When the lithium silver oxide Li$_{2}$Ag$_{4}$O$_{3}$ (P$\bar{3}$m1, #164) (at 6 GPa) is calculated with GGA-PBEsol, the electronic density of states near the Fermi level (within about 0.2 eV) is 0.453 states/eV per atom.
When In4PAs2Sb (Pmm2) is calculated with GGA-PBEsol, the mean atomic volume is 29.0 Å3/atom.
In experiments on Cd0.75Hg0.25Te (alloy, F-43m), the optical gap is 1.15 eV (film, electrodeposited as x = 0.72, annealed at 300 C with Hg loss, optical absorption). When ordered Cd$_{0.75}$Hg$_{0.25}$Te (P$\bar{4}$3m, #215) is calculated with r²SCAN, the calculated energy band gap is 0.79 eV.
When the zirconium tantalum niobium nitride Zr$_{2}$TaNb$_{2}$N$_{5}$ (R3m, #160) is calculated with AM05, the electronic density of states near the Fermi level (within about 0.2 eV) is 0.413 states/eV per atom.
When the titanium bismuth ruthenium oxide TiBiRu$_{2}$O$_{6}$ (R3, #146) is calculated with r²SCAN, the density of states at the Fermi energy is 1.114 states/eV per atom.
When ordered Mg$_{0.5}$Zn$_{0.5}$Se (P3m1, #156) is calculated with GGA-PBEsol, the mean atomic volume is 24.3 Å3/atom.
When Sr2Hg4CdTl (R-3m) is calculated with PET-OMAD-S (machine-learned potential) (remark: without LO-TO splitting), the highest Γ-point phonon frequency is 123 cm⁻¹.
When HfTiNi$_{2}$Sn$_{2}$ intermetallic (Pmn2$_{1}$, #31) (+4.5% equibiaxial strain in (100), other strain components zero) is calculated with GGA-PBE, the strain energy is 60.56 meV per atom and the mean in-plane stress σ$_{∥}$ (positive = tensile) is 10.51 GPa.